TaRhO$_4$(0 0 1) surface [P2/c, no. 13], 7.7 Å slab / HSE06 / average nearest-neighbor distance 1.914 Å / z$_{max}$ − z$_{min}$ of the slab's atomic positions 6.709 Å / smallest interatomic separation 1.832 Å
ordered Hf$_{2.5}$Zr$_{0.5}$C$_2$N [P3m1, no. 156], phosphorus replacing carbon (PC) (site 1 of 4), substituted fraction x = 1/16 / r2SCAN / electronic density of states near the Fermi level (within about 0.4 eV) 0.175 states/eV per atom
Sn$_4$In$_6$Pd$_5$AgCu$_8$ [Pm, no. 6] / PET-OMAD-S (machine-learned potential) / frequency of the highest optical mode at Γ in the computed cell 233.7 cm⁻¹
Cd3MgZn2Se5Te [Cm] / r2SCAN / formation energy from the elements -0.8 eV per atom
AlPO4 [Cmcm], Sn substituting for P, 1 in 8 / vdW-DF2 (remark: doubtful: it includes the strain energy of another functional's geometry) / substitution energy 6.3 eV
LaPt3Sb [I4mm], (100) surface, 12.5 Å film / HSE12s (remark: doubtful: it includes the strain energy of another functional's geometry) / surface formation energy 1.0 J/m^2
titanium(IV) selenide [R-3m, no. 166], two-dimensional structure, thickness of 3 layers / r2SCAN+D3(BJ) / average nearest-neighbor distance 2.547 Å / vertical height h between the lowest and highest atoms 15.55 Å / mean interlayer distance 6.248 Å
RhRu$_4$Sc$_5$ [P4/mmm, no. 123] / optB88-vdW (remark: doubtful: it includes the strain energy of another functional's geometry) / formation energy from the elements -0.7 eV per atom
Nb$_2$TaN$_3$ [P2$_1$/m, no. 11] / PBEsol / electronic density of states near the Fermi level (within about 0.4 eV) 0.206 states/eV per atom
Ni$_3$Pd(11-20) surface [R-3m, no. 166], 6.4 Å slab / HSE06 (remark: doubtful: it includes the strain energy of another functional's geometry) / surface formation energy 1.5 J/m^2
Ta3Ru4Al [R-3m] / PBEsol / lowest zone-center optical phonon frequency (negative if imaginary) 86.75 cm⁻¹
ordered Mg$_{0.5}$Zn$_{0.375}$Cd$_{0.125}$S [P1, no. 1] / PET-OMat-S (machine-learned potential) / volume 22 Å3/atom
Hf8C3N4 [C2/m], Ge substituting for C (site 1 of 2), 1 in 6 / PBEsol / electronic density of states near the Fermi level (within about 0.4 eV) 0.259 states/eV per atom
Pt$_3$VSe$_5$Te$_3$ [P3m1, no. 156], bismuth replacing platinum (Bi$_{Pt}$) (site 3 of 3), substituted fraction x = 1/9 / r2SCAN+D3(BJ) / substitution energy 1.6 eV
Zn$_2$HgSe$_3$(0 1 0) surface [Cc, no. 9], 12.3 Å slab / Stillinger-Weber (force field) / surface formation energy 0.7 J/m^2
GaNi$_2$La$_2$(1 0 0) surface [P4/mbm, no. 127], 10.8 Å slab / LDA (remark: doubtful: it includes the strain energy of another functional's geometry) / surface formation energy 1.4 J/m^2
W$_3$V$_2$Ti$_2$ [R-3m, no. 166], neutral vanadium-on-tungsten antisite (8-fold site), 28-atom cell, chemical potentials of the pure elements / r2SCAN / defect formation enthalpy ΔH$_f$ 0.2 eV
SrCaRuGa [Pm] / SOGGA11 (remark: doubtful: it includes the strain energy of another functional's geometry) / mixing energy relative to Sr$_2$RuGa and Ca$_2$RuGa in the R3m structure -0.746 meV/atom
Ir2Ni3 [R-3m], (10-11) surface, 4.5 Å film / PBEsol / WF 5.1 eV
ZrTaCo4 [F-43m], neutral Ta-on-Zr antisite, 24-atom cell / HISS / electronic density of states near the Fermi level (within about 0.4 eV) 0.395 states/eV per atom / near-E$_F$ spin polarization 36.74 % / total magnetic moment per cell 21.81 μB / largest on-site spin moment 1.817 μB
InNiMg(1 0 0) surface [Pnma, no. 62], 8.5 Å slab / PBEsol / WF 4.2 eV
LiVN2 [I-42d], Ti substituting for V, 1 in 10 / r2SCAN+D3(BJ) / calculated largest energy gap near the Fermi level 1.645 eV / calculated energy gap between occupied and unoccupied states 0.000 eV
ordered Rb$_{0.8}$K$_{0.2}$H [R-3m, no. 166] / HISS / calculated lowest direct band-gap energy E$_{dir}$ 4.399 eV
Pd$_2$Co$_{12}$RhCu [Imm2, no. 44] / BEEF-vdW / electronic density of states near the Fermi level (within about 0.4 eV) 0.874 states/eV per atom / near-E$_F$ spin polarization -61.86 % / largest on-site spin moment 1.744 μB